Relaxed structures from a DFT study of Mg at the coincidence interface of Ru(0001) with Si-terminated 3C-SiC(111)

They can include metastable forms and reference structures, such as a clean host or a free molecule. Learned potentials proposed many of the starting structures, and made any amorphous part.

A slab (C36MgRu84Si36, net moment 4.9 μB), relaxed in r2SCAN with the first 30 atoms held:
157
Lattice="8.1126 4.6838 0 -8.1126 4.6838 0 0 0 35.72" pbc="T T F"
Si 0.049 0.054 14.022
Si -2.673 1.611 14.022
Si 2.736 1.611 14.022
Si -5.365 3.158 14.022
Si 0.044 3.159 14.022
Si 5.453 3.158 14.022
Si -2.655 4.737 14.022
Si 2.754 4.737 14.022
Si 0.032 6.295 14.022
C 0.943 1.608 14.496
C -1.761 6.291 14.496
C 3.647 6.291 14.496
C -1.761 3.169 14.671
C 3.648 3.169 14.671
C -4.466 4.73 14.707
C 0.943 4.73 14.707
C 6.351 4.73 14.707
C 0.943 7.853 14.671
Ru -1.768 1.61 16.535
Ru -5.817 3.943 16.535
Ru -0.408 3.943 16.535
Ru 5 3.943 16.535
Ru -3.108 3.953 16.535
Ru 2.301 3.953 16.535
Ru -4.472 6.295 16.535
Ru 0.937 6.294 16.535
Ru -0.404 8.637 16.535
Ru 0.943 1.608 16.589
Ru -1.761 6.291 16.589
Ru 3.647 6.291 16.589
Mg -0.846 4.704 4.397
Si 0.035 3.18 6.378
Si -2.63 4.728 6.365
Si 0.026 6.261 6.365
Si 0.038 0.066 6.493
Si -2.627 1.636 6.517
Si 2.73 1.619 6.494
Si 2.702 4.713 6.517
Si -2.65 7.829 6.522
Si -5.373 3.178 6.821
C -4.462 4.732 7.047
C 3.646 6.293 7.05
C 0.938 7.85 7.046
C 0.938 1.614 7.073
C -1.758 3.174 7.127
C 3.647 3.17 7.088
C 0.936 4.73 7.128
C 6.35 4.73 7.089
C -1.76 6.289 7.118
Si 0.938 1.617 8.976
Si -1.753 3.175 8.988
Si 3.639 3.165 8.996
Si -4.459 4.735 9.007
Si 0.934 4.726 8.989
Si 6.358 4.735 8.997
Si -1.757 6.283 8.976
Si 3.647 6.291 9.018
Si 0.935 7.849 9.006
C -0.855 1.608 9.609
C -3.565 3.166 9.61
C 1.842 3.164 9.609
C -6.273 4.736 9.6
C -0.863 4.734 9.617
C 4.547 4.732 9.598
C -3.56 6.293 9.604
C 1.846 6.292 9.61
C -0.863 7.85 9.603
Si -0.854 1.608 11.504
Si -3.566 3.167 11.509
Si 1.841 3.164 11.504
Si -6.272 4.735 11.505
Si -0.862 4.733 11.504
Si 4.546 4.734 11.506
Si -3.563 6.289 11.504
Si 1.847 6.293 11.509
Si -0.858 7.851 11.504
C 0.032 0.034 12.117
C -2.647 1.605 12.114
C 2.761 1.605 12.117
C -5.374 3.185 12.117
C 0.036 3.184 12.117
C 5.444 3.183 12.109
C -2.673 4.718 12.117
C 2.736 4.718 12.114
C 0.057 6.29 12.117
Ru -3.104 2.395 18.617
Ru -0.42 2.392 18.618
Ru 2.304 2.395 18.617
Ru -7.168 4.718 18.618
Ru -4.466 4.731 18.62
Ru -1.759 4.718 18.618
Ru 0.943 4.73 18.62
Ru 3.649 4.718 18.618
Ru 6.351 4.73 18.62
Ru -3.124 7.076 18.618
Ru -0.4 7.079 18.617
Ru 2.284 7.076 18.618
Ru -1.762 1.607 20.745
Ru -5.82 3.948 20.746
Ru -3.115 3.948 20.745
Ru -0.411 3.949 20.746
Ru 2.294 3.949 20.745
Ru 4.997 3.948 20.746
Ru -4.466 6.291 20.745
Ru 0.943 6.291 20.745
Ru -0.41 8.632 20.745
Ru 0.941 1.607 20.759
Ru -1.763 6.29 20.759
Ru 3.645 6.29 20.759
Ru -3.113 2.388 22.89
Ru -0.415 2.388 22.89
Ru 2.296 2.388 22.89
Ru -7.173 4.725 22.89
Ru -4.468 4.728 22.895
Ru -1.764 4.725 22.89
Ru 0.94 4.728 22.895
Ru 3.644 4.725 22.89
Ru 6.349 4.728 22.895
Ru -3.119 7.072 22.89
Ru -0.409 7.072 22.89
Ru 2.289 7.072 22.89
Ru -1.764 1.607 25.027
Ru 0.94 1.606 25.026
Ru -5.82 3.947 25.027
Ru -3.115 3.948 25.027
Ru -0.412 3.947 25.027
Ru 2.294 3.948 25.027
Ru 4.996 3.947 25.027
Ru -4.468 6.291 25.027
Ru -1.764 6.29 25.026
Ru 0.941 6.291 25.027
Ru 3.644 6.29 25.026
Ru -0.411 8.632 25.027
Ru -3.114 2.387 27.163
Ru -0.41 2.388 27.163
Ru 2.294 2.387 27.163
Ru -7.17 4.73 27.163
Ru -4.466 4.73 27.165
Ru -1.762 4.73 27.163
Ru 0.943 4.73 27.165
Ru 3.646 4.729 27.163
Ru 6.351 4.73 27.165
Ru -3.114 7.072 27.163
Ru -0.41 7.071 27.163
Ru 2.295 7.072 27.163
Ru -1.761 1.608 29.208
Ru 0.942 1.607 29.211
Ru -5.819 3.949 29.208
Ru -3.113 3.948 29.208
Ru -0.41 3.949 29.208
Ru 2.295 3.948 29.208
Ru 4.998 3.949 29.208
Ru -4.465 6.292 29.208
Ru -1.762 6.291 29.211
Ru 0.943 6.292 29.208
Ru 3.646 6.291 29.211
Ru -0.409 8.632 29.208

A slab (C36MgRu83Si36, net moment 8.7 μB), relaxed in r2SCAN with the first 30 atoms held:
156
Lattice="8.1126 4.6838 0 -8.1126 4.6838 0 0 0 35.72" pbc="T T F"
Si 0.049 0.054 14.022
Si -2.673 1.611 14.022
Si 2.736 1.611 14.022
Si -5.365 3.158 14.022
Si 0.044 3.159 14.022
Si 5.453 3.158 14.022
Si -2.655 4.737 14.022
Si 2.754 4.737 14.022
Si 0.032 6.295 14.022
C 0.943 1.608 14.496
C -1.761 6.291 14.496
C 3.647 6.291 14.496
C -1.761 3.169 14.671
C 3.648 3.169 14.671
C -4.466 4.73 14.707
C 0.943 4.73 14.707
C 6.351 4.73 14.707
C 0.943 7.853 14.671
Ru -1.768 1.61 16.535
Ru -5.817 3.943 16.535
Ru -0.408 3.943 16.535
Ru 5 3.943 16.535
Ru -3.108 3.953 16.535
Ru 2.301 3.953 16.535
Ru -4.472 6.295 16.535
Ru 0.937 6.294 16.535
Ru -0.404 8.637 16.535
Ru 0.943 1.608 16.589
Ru -1.761 6.291 16.589
Ru 3.647 6.291 16.589
Si 0.041 0.045 6.496
Si -2.661 1.607 6.496
Si 2.747 1.607 6.496
Si -5.367 3.17 6.496
Si 0.041 3.17 6.496
Si 5.45 3.17 6.496
Si -2.663 4.729 6.496
Si 2.745 4.729 6.496
Si 0.043 6.291 6.496
C 0.943 1.608 7.087
C -1.761 3.169 7.092
C 3.647 3.169 7.092
C -4.465 4.73 7.093
C 0.943 4.73 7.093
C 6.352 4.73 7.093
C -1.761 6.291 7.087
C 3.647 6.291 7.087
C 0.943 7.853 7.092
Si 0.943 1.608 8.991
Si -1.761 3.169 8.998
Si 3.647 3.169 8.998
Si -4.465 4.73 8.999
Si 0.943 4.73 8.999
Si 6.351 4.73 8.999
Si -1.761 6.291 8.992
Si 3.647 6.291 8.991
Si 0.943 7.853 8.998
C -0.856 1.608 9.605
C -3.565 3.165 9.605
C 1.843 3.165 9.605
C -6.271 4.733 9.606
C -0.862 4.733 9.606
C 4.546 4.733 9.606
C -3.56 6.292 9.606
C 1.849 6.292 9.605
C -0.861 7.849 9.606
Si -0.856 1.608 11.505
Si -3.565 3.166 11.505
Si 1.843 3.166 11.505
Si -6.27 4.733 11.506
Si -0.862 4.733 11.506
Si 4.547 4.733 11.506
Si -3.56 6.292 11.506
Si 1.848 6.292 11.506
Si -0.861 7.849 11.506
C 0.032 0.034 12.114
C -2.647 1.605 12.114
C 2.761 1.605 12.114
C -5.373 3.183 12.114
C 0.036 3.183 12.114
C 5.444 3.183 12.114
C -2.672 4.718 12.114
C 2.736 4.718 12.114
C 0.058 6.289 12.114
Ru -3.103 2.396 18.618
Ru -0.417 2.393 18.614
Ru 2.304 2.396 18.614
Ru -7.166 4.721 18.614
Ru -4.465 4.732 18.622
Ru -1.758 4.72 18.619
Ru 0.944 4.731 18.622
Ru 3.651 4.72 18.619
Ru 6.353 4.732 18.622
Ru -3.122 7.077 18.618
Ru -0.399 7.08 18.618
Ru 2.286 7.077 18.618
Ru -1.757 1.608 20.742
Ru -0.407 3.95 20.743
Ru 2.295 3.949 20.742
Ru -5.817 3.952 20.743
Ru -3.112 3.951 20.746
Ru 5.001 3.951 20.748
Ru -4.465 6.292 20.742
Ru 0.946 6.292 20.747
Ru -0.407 8.637 20.742
Ru 0.945 1.609 20.774
Ru -1.759 6.293 20.758
Ru 3.649 6.293 20.758
Ru -3.109 2.39 22.886
Ru -0.409 2.391 22.889
Ru 2.299 2.39 22.889
Ru -7.168 4.729 22.889
Ru -4.465 4.732 22.908
Ru -1.759 4.729 22.886
Ru 0.945 4.73 22.908
Ru 3.649 4.729 22.887
Ru 6.354 4.732 22.907
Ru -3.113 7.075 22.887
Ru -0.406 7.074 22.886
Ru 2.295 7.075 22.887
Ru -1.754 1.613 25.024
Ru 0.946 1.61 25.04
Ru -0.407 3.946 25.024
Ru 2.299 3.946 25.025
Ru -5.82 3.954 25.024
Ru -3.113 3.953 25.032
Ru 5.006 3.953 25.033
Ru -4.467 6.297 25.025
Ru -1.758 6.293 25.019
Ru 0.946 6.291 25.032
Ru 3.65 6.293 25.019
Ru -0.401 8.637 25.024
Ru -3.115 2.395 27.15
Ru -1.763 4.737 27.15
Ru 3.66 4.738 27.15
Ru -3.1 7.08 27.15
Ru -0.404 7.067 27.15
Ru 2.3 7.068 27.15
Ru -0.385 2.381 27.155
Ru 2.281 2.38 27.156
Ru -4.471 4.74 27.166
Ru 0.948 4.721 27.166
Ru 6.368 4.74 27.166
Ru -7.164 4.755 27.156
Ru -1.818 1.617 29.206
Ru -5.789 3.9 29.206
Ru -3.117 3.957 29.207
Ru -0.438 4 29.206
Ru 2.335 4.001 29.206
Ru 5.014 3.959 29.208
Ru -4.4 6.3 29.206
Ru -1.757 6.294 29.201
Ru 0.948 6.285 29.207
Ru 3.652 6.295 29.201
Ru -0.43 8.579 29.206
Mg 0.947 1.61 29.739
